compound & case & functional & remark & mean tilt angle θ of the tails relative to the surface normal [°] \\
\hline
clean Cu(111) & ordered monolayer of the phosphonic acid C6H7O3P (R-PO(OH)2 → RPO3H* + ½ H2, R = phenyl), 4.55 molecules/nm², 2 per cell & rev-vdW-DF2 & this kind of calculation missed its lab check; such tilts were far too large & 29.5 \\
bare (001) surface of the monoclinic polymorph of HfO$_2$ & ordered monolayer of the phosphonic acid C8H19O3P (R-PO(OH)2 → RPO3H* + H*, R = octyl, H* on a surface anion), 2.53 molecules/nm², 2 per cell & rev-vdW-DF2 & this kind of calculation missed its lab check; such tilts were far too large; protons moved, so the layer isn't quite the equation's product; includes a rearrangement of the surface & 62 \\
bare Cu$_2$O(111) surface & ordered monolayer of the carboxylic acid C19H38O2 (R-COOH → RCOO* + H*, R = octadecyl, H* on a surface anion), 4.84 molecules/nm², 3 per cell & rev-vdW-DF2 & this kind of calculation missed its lab check; such tilts were far too large; a non-stoichiometric surface may be more stable; not every molecule is bonded to the surface; protons moved, so the layer isn't quite the equation's product; includes a rearrangement of the surface & 35.7 \\
bare wurtzite ZnO(10-10) & ordered monolayer of the phosphonic acid C4H11O3P (R-PO(OH)2 → RPO3H* + H*, R = butyl, H* on a surface anion), 2.39 molecules/nm², 2 per cell & rev-vdW-DF2 & this kind of calculation missed its lab check; such tilts were far too large; protons moved, so the layer isn't quite the equation's product & 69.5 \\
clean Au(111) & ordered monolayer of the phosphonic acid C6H7O3P (R-PO(OH)2 → RPO3H* + ½ H2, R = phenyl), 4.58 molecules/nm², 2 per cell & rev-vdW-DF2 & this kind of calculation missed its lab check; such tilts were far too large; without the herringbone reconstruction & 14 \\
clean Ta(110) & ordered monolayer of the carboxylic acid C13H26O2 (R-COOH → RCOO* + ½ H2, R = dodecyl), 3.72 molecules/nm², 2 per cell & rev-vdW-DF2 & this kind of calculation missed its lab check; such tilts were far too large; a carboxylate has bent over, and binds through its carbon too & 46.5 \\
bare W(110) & ordered monolayer of the thiol C6H6S (R-SH → RS* + ½ H2, R = phenyl), 4.04 molecules per nm², 2 per cell & rev-vdW-DF2 & this kind of calculation missed its lab check; such tilts were far too large & 18.5 \\
anatase-type TiO$_2$ with a clean exposed (101) plane & ordered monolayer of the thiol C10H5F17S (R-SH → RS* + H*, R = 1H,1H,2H,2H-perfluorodecyl, H* on a surface anion), 2.07 molecules/nm², 2 per cell & rev-vdW-DF2 & this kind of calculation missed its lab check; such tilts were far too large; protons moved, so the layer isn't quite the equation's product & 60.5 \\
(0001) surface of β-Si$_3$N$_4$ with OH and NH coverages of 6.0 and 6.0 nm⁻² & ordered monolayer of the silanetriol C12H12O3Si (O-H* + R-Si(OH)3 → O-Si(OH)2R* + H2O, R = biphenyl-4-yl), 4 molecules/nm², 2 per cell & rev-vdW-DF2 & this kind of calculation missed its lab check; such tilts were far too large; the silanes aren't cross-linked & 23 \\
bare TiN(100) surface & ordered monolayer of the carboxylic acid C13H10O2 (R-COOH → RCOO* + ½ H2, R = biphenyl-4-yl), 3.2 molecules/nm², 2 per cell & rev-vdW-DF2 & this kind of calculation missed its lab check; such tilts were far too large & 45 \\
bare Mo(110) & ordered monolayer of the phosphonic acid C6H7O3P (R-PO(OH)2 → RPO3* + H2, R = phenyl), 4.77 molecules per nm², 2 per cell & rev-vdW-DF2 & this kind of calculation missed its lab check; such tilts were far too large & 7 \\
Si(111):H (1 H per topmost Si) & ordered monolayer of the alkene C12H7F17 (Si-H* + R-CH=CH2 → Si-CH2CH2R*, R = 1H,1H,2H,2H-perfluorodecyl), 2.23 molecules/nm², 2 per cell & rev-vdW-DF2 & this kind of calculation missed its lab check; such tilts were far too large & 56.5 \\
OH-covered (0001) face of α-Al$_2$O$_3$ bearing 15.3 bridging OH groups per square nanometre & ordered monolayer of the aminosilane C22H49NSi (O-H* + R-SiMe2(NMe2) → O-SiMe2R* + HNMe2, R = octadecyl), 2.56 molecules/nm², 2 per cell & rev-vdW-DF2 & this kind of calculation missed its lab check; such tilts were far too large & 60 \\
bare (-111) surface of the monoclinic polymorph of ZrO$_2$ & ordered monolayer of the amine C12H27N (R-NH2 → RNH2*, R = dodecyl), 4.51 molecules/nm², 2 per cell & rev-vdW-DF2 & this kind of calculation missed its lab check; such tilts were far too large & 39 \\
α-quartz SiO2(0001) with 9.7 geminal silanols per nm² & ordered monolayer of the aminosilane C16H34F3NSi (O-H* + R-SiMe2(NMe2) → O-SiMe2R* + HNMe2, R = 12,12,12-trifluorododecyl), 2.44 molecules per nm², 2 per cell & rev-vdW-DF2 & this kind of calculation missed its lab check; such tilts were far too large & 58.5 \\
bare AlN(10-10) & ordered monolayer of the thiol C8H18S (R-SH → RS* + H*, R = octyl, H* on a surface anion), 4.32 molecules per nm², 2 per cell & rev-vdW-DF2 & this kind of calculation missed its lab check; such tilts were far too large & 33.5 \\
clean Ir(111) & ordered monolayer of the carboxylic acid C19H38O2 (R-COOH → RCOO* + ½ H2, R = octadecyl), 4.49 molecules/nm², 2 per cell & rev-vdW-DF2 & this kind of calculation missed its lab check; such tilts were far too large & 39 \\
bare (001) surface of the monoclinic polymorph of WO$_3$ & ordered monolayer of the amine C12H27N (R-NH2 → RNH2*, R = dodecyl), 3.69 molecules/nm², 2 per cell & rev-vdW-DF2 & this kind of calculation missed its lab check; such tilts were far too large & 49.5 \\